| Compound | Space group | Functional | Formation energy [eV/atom] |
|---|---|---|---|
| intermetallic Ru4AlGa3 | Im-3m | DFT (PBEsol) | -0.39 |
| ZnAuCuGeS4 | I-4 | DFT (PBEsol) | -0.37 |
| cesium thallium fluoride Cs3TlF4 | R3m | PBEsol+D3(BJ) | -2.48 |
| half-Heusler MgNaP | F-43m | DFT (PBEsol) | -0.51 |